DFT results

compound, case, theory, remark, result
"Si(100)-(2×1), with one OH and one H on each dimer, and every OH on the same side of the row", "etch step (*Si)2(*SiH)Si(OH) + HBr(g) → (*Si)2(*SiH)SiBr + H2O(g) (HBr replacing OH), 1.18 nm² cell", rev-vdW-DF2//r2SCAN+rVV10, not checked against measurements, "energy of adsorption before the reaction step (negative if bound) -0.48 eV; overall reaction energy, separated reactants to separated products -0.30 eV; energy of reaction from the isolated reactants to the adsorbed products, without desorption -0.63 eV; product desorption energy 0.34 eV"
a-SiO2 with a surface fluorine concentration of 4.1 at./nm², "etch step (*O)2SiF2 + CF2(g) → (*O)SiF2-CF2-*O (CF2 inserting into the Si-O back bond), site starting with two Si–F bonds (1.56, 1.58 Å) and two Si–O bonds (1.60, 1.61 Å) on one Si, rupture of the 1.61 Å bond, 1.45 nm² per cell", rev-vdW-DF2//r2SCAN+rVV10, "not checked against measurements; one patch of a glass that a learned potential made; one site of one small amorphous model; the surface is metastable, as it has a lower form", energy change on adsorption of the intact reactant (negative if bound) -0.23 eV; product energy relative to the separated reactants -0.71 eV; net energy change from non-interacting reactants to product at the preferred site among those tested -0.88 eV
Cl-terminated Si0.5Ge0.5(100)-(2×1) surface with one Cl per dimer atom, "etch step (*Ge)(*Si)SiCl2 + HCl(g) → (*Si)SiCl3 + *GeH (HCl breaking the Si-Ge back bond; once the site has reacted with 1 HCl), 1.22 nm^2 surface supercell", rev-vdW-DF2//r2SCAN+rVV10, not checked against measurements; includes the strain of a crowded layer; one random arrangement of the alloy, "energy of adsorption before the reaction step (negative if bound) -0.16 eV; energy change of reaction from isolated reactants to product, best site found -0.23 eV"
otherwise H-passivated Ge(110) surface, "reaction BH3(g) → BH2* + H* (dissociative adsorption) at two bonded surface atoms (bare Ge and bare Ge), periodic surface cell, 1.36 nm²", r2SCAN+rVV10, not checked against measurements, "energy of adsorption before reaction, with negative values for bound states -1.20 eV; reaction energy from separated reactants to product -1.42 eV"
β-Si3N4(0001) surface with 6.0 NH2 groups and 6.0 NH groups per nm², "etch step (*N)2TiF2 + HF(g) → (*N)TiF3 + *NH (HF breaking the Ti-N back bond; once the site has reacted with 1 HF; Ti in place of the reacting Si atom; the site also has a dative bond to *NH2), supercell cross-section 1.50 nm²", r2SCAN+rVV10, "not checked against measurements; a lower adsorbed state, with the proton already passed, may exist", energy change on adsorption of the intact reactant (negative if bound) -0.73 eV
OH-functionalized (0001) surface of 4H-SiC (one Si–OH bond per top Si atom), "etch step (*C)3Si(OH) + HF(g) → (*C)2SiF(OH) + *CH (HF breaking the Si-C back bond), supercell cross-section 0.98 nm²", RPBE//r2SCAN+rVV10, not checked against measurements; on the hexagonally stacked one of this polytype's two terraces, energy change on adsorption of the intact reactant (negative if bound) -0.18 eV; product energy relative to the separated reactants 2.24 eV
fluorinated (-111)-oriented slab of monoclinic HfO2 with 18.3 × 10¹⁴ fluorine atoms per cm², "ligand transfer F* + SiCl4 → Cl* + SiFCl3, which hands Cl to a top Hf atom (originally bonded to 5 F and 3 O), 1.31 nm^2 surface supercell", rev-vdW-DF2//r2SCAN+rVV10, "not checked against measurements; the starting site has a lower form; the surface is metastable, as it has a lower form", "energy of adsorption before the reaction step (negative if bound) -0.35 eV; energy of reaction from the isolated reactants to the adsorbed products, without desorption 0.08 eV; energy change of reaction at infinite separation of reactants and products, using the lowest-energy form of the surface found -0.07 eV"